a bcc Ta (111)/rhombohedral RbTmS2 (0001) stack, coincidence cell 2 was studied in r2SCAN+rVV10 with HSE06 band edges (remark: this method failed a lab check: a barrier's change between two metals on one substrate; 4f levels left out), where its n-type SBH equals 2.87 eV and its p-type SBH equals 0.317 eV.